Computed values

* a free-standing (111) film of 5 cation layers cut from monoclinic (P21/c) ZrO2, 1×2 cell, bare: PBEsol on r2SCAN+rVV10 geometries (remark: not checked against measurements) surface formation energy (mean of both faces) 1.28 J m-2, energy above the bulk monoclinic (P21/c) polymorph 395.5 meV per cation, magnitude of the vacuum-level step across the film 0.00 eV
* Pca2_1 Hf0.5Zr0.5O2:Ge with 3.12% Ge on the cation sublattice and 1.56% uncompensated O vacancies on the O sublattice, cell and ions relaxed to zero stress, single Zr16Hf15GeO63 SQS cell: DFT-PBEsol (remark: not checked against measurements) orientationally averaged static dielectric constant, clamped cell 25.7, ε∞ (mean) 5.39, static dielectric constant for E ∥ a (long axis), clamped cell 24.5, strain-clamped static dielectric constant εbb 26.6, static dielectric constant along the polar c axis at fixed strain 26.1
* a shorted capacitor of wurtzite Al0.67Sc0.33N (0001) between Al(111) electrodes, 8 cation planes thick, ordered alloy with zigzag chains of the rarer cation, fcc Al strained to fit the film, abrupt single-domain model, with 1/3 N removed and 1/3 O added for each outermost cation at its top interface, polarized away from the top interface: r2SCAN+rVV10 (remark: the same calculation in HSE06 missed its lab check) electron barrier height for polarization directed away from the interface 0.86 eV, EC − EF at the interface that the polarisation points towards 1.12 eV, hole barrier height for polarization directed away from the interface 2.47 eV, p-type Schottky barrier with polarisation pointing towards the interface 2.21 eV
* the asymmetric 70.5° tilt grain boundary about [110], (0 0 1)/(-2 2 1) in fcc Cu: DFT-r2SCAN (remark: a lower structure may exist) radius of the largest sphere containing no nuclei 1.90 Å
* Si32P4O74 supercell representing PSG with Si/P = 8, reaction P-O + HCl → P-Cl + H-O of one molecule with one P-O bond, at one 1.58 Å bond between the attacked P (bonded to 4 O) and the leaving O (bonded to 1 P and 1 Si, bond angle 137°), selected for its low transition state: transition-state theory on r2SCAN+rVV10 (remark: not checked against measurements; the glass is a bond-switching model; other bonds change too; the highest of 2 saddles; no tunnelling or back reaction) log10(A/s⁻¹) at 25 °C (ZPE term included in A) 11.5, decadic logarithm of the rate coefficient in s⁻¹ for a molecule in the site neighbouring the bond at 400 °C 1.0, log10 of the reaction rate per bond in s⁻¹ at 400 °C, in equilibrium with the gas at 1 bar -4.9, log10(A/s⁻¹) at 400 °C (ZPE term included in A) 11.9, decadic logarithm of the rate coefficient in s⁻¹ for a molecule in the site neighbouring the bond at 900 °C 5.8, log10 of the reaction rate per bond in s⁻¹ at 900 °C, in equilibrium with the gas at 1 bar -0.6
* Si (elemental silicon), germanium–vacancy pair moving on the silicon sublattice, path: the lowest for long-range travel, charge 0: DFT-HSE06 (remark: a rival form or path lies close; the same calculation in r2SCAN missed its lab check) activation volume for migration (positive when the barrier increases with pressure) -3.0 Å^3, strain derivative of the migration barrier for biaxial strain in the (001) plane (tensile positive) 23 meV/%, smallest signed change in migration barrier per unit tensile strain over all orientations, uniaxial stress along [110] -54 meV/%, (∂Em/∂ε)_max over orientations, uniaxial stress along [110], tension positive 75 meV/%
* adlayer of Cp on Ni/Si-terminated NiSi(111), slab area 1.54 × 10⁻¹⁴ cm² per cell: rev-vdW-DF2 work function at an adsorbate density of 0.6 nm⁻² 4.42 eV, average Bader charge per adsorbate at a coverage of 0.6 nm⁻² -1.73 e, work function at an adsorbate density of 1.3 nm⁻² 4.02 eV, average Bader charge per adsorbate at a coverage of 1.3 nm⁻² -1.75 e, work function at an adsorbate density of 1.9 nm⁻² 3.72 eV, average Bader charge per adsorbate at a coverage of 1.9 nm⁻² -1.78 e
* [NiCl2(OH)(H2O)3]⁻ dissolved in water, octahedral triplet, two unpaired electrons: B3LYP-D4/C-PCM with no outer waters Ni–Cl bond length 2.412 Å, Ni–OH bond length 2.016 Å, shortest Ni–O(water) distance 2.155 Å, longest Ni–water bond distance 2.260 Å
* cleavage of the Si–N bond of the silicon nitride cluster model SiH(OH)2-NHSiH3 by H3PO4 in aqueous solution, 3 additional explicit H₂O, etchant at 1 mol L⁻¹, alternative pathway (associative) rather than the lowest found: ωB97M-V/SMD//B3LYP-D4 (remark: this method missed its lab check; ωB97M-V's Si-N barriers are far below those from measured etch rates) Gibbs free energy of activation ΔG‡ at 25 °C for the greatest climb from the reactants or any previously reached minimum 47.8 kJ/mol
* amorphous indium gallium zinc oxide with an atomic ratio of In:Ga:Zn = 3:1:2, O atom (bonded to 1 In, 1 Ga and 1 Zn at 1.81 to 2.22 Å), pristine, quenched model 5: HSE06 on r2SCAN geometries (remark: such values missed their lab check; a learned potential made the glass; the sign means little, as η is near 1) ¹⁷O quadrupole coupling constant (C_Q) -3.74 MHz
* F⁻-promoted Si–O bond hydrolysis of the SiO2 cluster model Si(OSiH3)F2-OSiH3 in water, extra explicit waters: 3, etchant: 1 M, mechanism: associative: ωB97M-V/SMD//B3LYP-D4 (remark: this method missed its lab check) electronic energy of the exit-channel complex relative to the separated-reactant asymptote -43.6 kJ/mol
* interstitial H in amorphous Ga-Zn oxide (Ga:Zn = 2:1), charge -1, as a hydroxyl whose O is bonded to Ga at 1.85 Å, Ga at 1.97 Å, with the next O 1.91 Å from H: DFT-r2SCAN (remark: a learned potential made the glass; this method's wavenumbers just missed their lab check) harmonic O-H stretching frequency 3366 cm-1, R_O-H 0.984 Å, Bader charge of the hydrogen atom 0.64 e
* a shorted capacitor of wurtzite Al0.67Sc0.33N (0001) on Pt(111) and under Ti-ended TiN(111), 8 cation planes thick, ordered alloy with zigzag chains of the rarer cation, fcc Pt and rock-salt TiN strained to fit the film, abrupt single-domain model, polarized toward the top interface: r2SCAN+rVV10 (remark: not checked against measurements; the top electrode is strained by up to 5.6%) zero-field OOP polarization of the mid-film geometry (layered-hexagonal ref.) 105.9 μC/cm2, electric displacement field at the center of the film 105.5 μC/cm2, strain normal to the interface at the film's mid-thickness, taking bulk with the same in-plane lattice as zero -0.1 %
* B_N defect in a freestanding h-BN monolayer: rev-vdW-DF2 (remark: depends on the cell's size; not checked against measurements) formation energy when neutral (from α-B and N2 gas) 6.89 eV, formation energy of the neutral defect under B-rich conditions 4.34 eV, formation energy of the neutral defect under N-rich conditions 9.44 eV
* commensurately strained Al0.25Ga0.75N on (0001) GaN, Al atom (bonded to 4 N at 1.85 to 2.13 Å; 2.0 Å from the defect's centre; 0.7 Å into the Al0.25Ga0.75N from the interface at the Ga face (0001) of GaN) at interstitial H (charge +1; 2.7 Å into the Al0.25Ga0.75N from the interface at the Ga face (0001) of GaN) in a stack: DFT-HSE06 (remark: one small model of the interface; the alloy is an ordered stand-in) IAO-derived net atomic charge q(Al) in the ground state 1.08 e
* rupture of the silicon–silicon bond in a Si(OH)3-SiH3 cluster representing silicon by HF together with acetic acid in aqueous medium, 3 extra explicit H2O, [preassociated etchant] = 1 M, associative mechanism: r2SCAN-D4/SMD//B3LYP-D4 (remark: this method missed its lab check; the change with temperature is unreliable) log10 of the Eyring rate constant per bond (s⁻¹) at 80 °C and 1 M preassociated etchant 1.4
* MoP (molybdenum monophosphide) in #187, 1/3[2-1-10](01-11) slip: RPBE on r2SCAN geometries (remark: not checked against measurements) unstable stacking energy, atoms relaxed only perpendicular to the fault plane 1879 mJ/m²
* single Zn atom on defective monolayer h-BN (free-standing, single B vacancy): r2SCAN+rVV10 (remark: this method missed its lab check) E_sheet + E_free atom − E_sheet+atom at the most stable site 4.88 eV, relative energy of the permeation transition state (reference: isolated atom) -4.28 eV, most favorable site energy measured from bulk zinc -3.19 eV, E_f of the penetration transition state (μ_Zn = bulk Zn) -2.60 eV, lowest-energy-site energy with respect to an adatom on the pristine monolayer -4.74 eV, ETS for penetration vs. adatom on the pristine sheet -4.14 eV
* reaction Ru(C2H5)Cp(CO)2* → Ru(C2H4)Cp(CO)2* + H* on Ru(0001) precovered with 10.1 O per nm², slab area 1.59 × 10⁻¹⁴ cm² per cell: rev-vdW-DF2 (remark: this method missed its lab check on clean surfaces' barriers; it binds differently on the clean surface) change in transition-state energy from the clean surface, with both energies relative to the gas 1.71 eV
* atomic C adsorbate on the CoSi2 (110) facet terminated by both Co and Si, 1.2 × 10¹⁴ C atoms/cm², lowest-energy position: rev-vdW-DF2 (remark: this method missed its lab check on pure metals) adsorption energy of carbon with respect to gaseous CH4 less 2 H2 (negative values are exothermic) 2.37 eV
* TlCu4Se3 in #123, structure optimized with r2SCAN: DFT-HSE06 ρ₀λ product along a (constant mean free path approximation) 24.6 ×10⁻¹⁶ Ω m², ρ₀λ product along c (constant mean free path approximation) 128 ×10⁻¹⁶ Ω m², ρλ product (constant mean free path, from the direction-averaged conductivity) 33.7 ×10⁻¹⁶ Ω m²
* pristine monoclinic HfO2(-111) slab after adding 1.5 HCl per nm² as adsorbate, periodic surface cell, 1.31 nm² in area: r2SCAN+rVV10 mean QTAIM (Bader) atomic charge of added Cl bonded to 1 Hf -0.73 e, mean Cl-Hf bond length for added Cl bonded to 1 Hf 2.553 Å
* layered hexagonal (held flat) GaN with Sc on 16.7% of the cation sites, clamped to the wurtzite phase's (0001) plane at +3% biaxial strain, one quasi-random Ga40Sc8N48 cell: HSE06 on r2SCAN+rVV10 geometries (remark: not checked against measurements) total energy relative to the wurtzite-structure film 311.8 meV per formula unit
* amorphous In-Ga-Zn oxide (In:Ga:Zn = 2:1:1), In atom (neighbours O at 2.14, 2.15, 2.17, 2.17 and 2.45 Å; nearest metal Ga at 3.16 Å; 2.24 Å from the defect) at an O vacancy (charge +1; the missing O was bonded to 3 In and 1 Zn; nearest metals In at 2.1 Å, Zn at 2.2 Å, In at 2.2 Å, In at 2.6 Å and Ga at 3.3 Å): HSE06 on r2SCAN geometries (remark: a learned potential made the glass; it may ionize in a larger cell; this form is never the stable one in HSE06) site-projected s spin magnetisation (PAW sphere) 0.051 electrons, p-orbital spin population in the atom's PAW sphere 0.023 electrons, d contribution to the atomic spin moment inside the PAW sphere 0.004 electrons